Computed values

r2SCAN+rVV10 predicts that wurtzite AlN co-doped with Mg (33.3% of cation sites) and Ta (16.7% of cation sites) (fully relaxed, single Al24Mg16Ta8N48 SQS, single domain) (remark: not checked against measurements) has an elastic constant C11 of 284 GPa, an elastic constant C12 of 132 GPa, an elastic constant C13 of 113 GPa, an elastic constant C33 of 141 GPa and an elastic constant C44 of 96 GPa.
RPBE-D3//r2SCAN+rVV10 predicts that HCHO on the 2×1 Si(100) surface, each dimer half OH- and half H-terminated, with the OH ends all on one side of the row (0.85 intact molecules per nm²) (remark: not checked against measurements; at best metastable, as a reacted form is lower in r2SCAN+rVV10) has an adsorption energy (negative if bound) of -0.44 eV.
HSE06-D3(BJ)//r2SCAN+rVV10 gives the reaction N-H* + Ru(EtCp)(dmpd) → N-Ru(EtCp)* + Hdmpd (Ru(EtCp)(dmpd) = (2,4-dimethylpentadienyl)(ethylcyclopentadienyl)ruthenium) at a full inhibitor layer of acetic acid (bound by AcOH + NH2* → C2H3O2* + NH3; 4.3 per nm²), less one molecule per cell, on amorphous Si3N4 surface with 4.3 NH2 nm⁻² and 4.3 NH nm⁻² (cell footprint 1.16 nm²) (remark: not checked against measurements; from a constrained structure, not a true saddle; its edge-sharing tetrahedra may be unusually reactive; one patch of a glass that a learned potential made; the slab has a lower form) a transition-state energy (relative to the separated reactants) of 2.17 eV, an activation barrier (from the adsorbed state) of 3.24 eV and a shift of the transition-state energy by the inhibitor (inhibited less uninhibited surface, each at its best site) of 1.94 eV.
r2SCAN ΔSCF on r2SCAN+rVV10 geometries gives a C atom (bonded to 3 H and Al; one of 2 alike) of intact adsorbed AlMe3 on bare, unpassivated (110) NiAl (surface concentration Γ = 1.08 nm⁻²) (remark: not checked against measurements) a core-level C 1s binding-energy shift (relative to C bonded to 3 H and Al in gaseous AlMe3, after adding the adsorbate-free surface's work function) of -1.89 eV, an initial-state part of the C 1s shift (relative to C bonded to 3 H and Al in gaseous AlMe3, after adding the adsorbate-free surface's work function) of 0.30 eV and a final-state (screening) part of the C 1s shift (relative to C bonded to 3 H and Al in gaseous AlMe3, after adding the adsorbate-free surface's work function) of -2.19 eV.
transition-state theory on rev-vdW-DF2//r2SCAN+rVV10 gives the reaction F* + aniline → NHPh* + HF on amorphous SiO2 surface with 4.1 F atoms per nm² (10 Pa gas pressure, 1.45 nm² cell) (remark: not checked against measurements; one patch of a glass that a learned potential made; the slab has a lower form) a Arrhenius activation energy of desorption of the gaseous product (250 °C) of 0.24 eV and a log10 of the rate constant of desorption of the gaseous product in s⁻¹ (250 °C) of 12.8.
PBE0-D3(BJ)//ωB97X-D3(BJ) predicts that the gas-phase dissociative electron attachment e⁻ + GaH(NMe2) → GaH + NMe2⁻ (remark: not checked against measurements) has a thermochemical threshold energy at 0 K of 1.23 eV.
DLPNO-CCSD(T)/CBS//B3LYP-D4 plus ωB97M-V/SMD solvation predicts that the aqueous reaction SiF(NH2)2(NHSiH3) + H2O → SiH3(NH2) + SiF(OH)(NH2)2 (undissociated molecules at 1 mol/L in pure water, no explicit solvent) (remark: checked against only a few measurements) has a Gibbs energy of reaction at 25 °C of -38.2 kJ/mol.
BEEF-vdW on rescaled rev-vdW-DF2 geometries gives Hf in place of one Rh atom 1.8 Å below the Rh(100) surface (remark: the same calculation in rev-vdW-DF2 missed its lab check on pure metals) a substitution energy (Hf taken from solid Hf, Rh returned to solid Rh) of -2.79 eV and a segregation energy (from the like site 3.7 Å deep, negative if this site is favored) of -0.45 eV.